Simulation summary

We ran HSE06 on r²SCAN geometries on an O atom (bonded to 1 In and 2 Ga at 1.89 to 2.10 Å) in amorphous InGaZnO4 of low density (5.24 g/cm³) (defect-free, quenched sample 7) (remark: such values missed their lab check; a learned potential made the glass) and found that its ¹⁷O quadrupole coupling C_Q (eQV_zz/h) is 5.89 MHz. When an O atom (bonded to 4 In at 2.06 to 2.28 Å) in amorphous oxide with a metal composition of In:Ga:Zn = 4:1:1 (pristine, quenched model 2) is calculated with r²SCAN with semicore states (remark: such values missed their lab check; a learned potential made the glass; the sign means little, as η is near 1), the ¹⁷O quadrupole coupling C_Q (eQV_zz/h) is 2.46 MHz. We ran r²SCAN on an O atom (bonded to 1 In, 1 Ga and 1 Zn; 2.75 Å from the defect) at interstitial H (charge -1; as a hydroxyl; nearest metals Zn at 2.2 Å, Ga at 2.5 Å, Ga at 2.7 Å, In at 2.8 Å and Ga at 3.0 Å) in amorphous In-Ga-Zn oxide (In:Ga:Zn = 1:3:2) (remark: such values missed their lab check; a learned potential made the glass; it may ionize in a larger cell; metals trap two of the electrons, and in HSE06 such forms are almost never as stable as charge +1; includes a lasting rearrangement of the glass) and found that its ¹⁷O quadrupole coupling C_Q (eQV_zz/h) is 4.94 MHz and its EFG tensor asymmetry is 0.62. We ran LAK on r²SCAN geometries on an O atom (bonded to 2 Ga and 1 Zn at 1.86 to 1.98 Å) in amorphous oxide with a metal composition of In:Ga:Zn = 1:3:6 (pristine, quenched model 4) (remark: such values missed their lab check; a learned potential made the glass) and found that its ¹⁷O quadrupole coupling C_Q (eQV_zz/h) is 4.74 MHz.